- hexagonal Cu<sub>2</sub>Fe<sub>3</sub>Ho [P6/mmm]: BEEF-vdW near-Fermi-level density of states (DOS, window half-width ≈ 0.2 eV) 1.719 states/eV per atom, spin polarisation near the Fermi level -77.22 %, highest spin moment of any atom 3.452 μ_B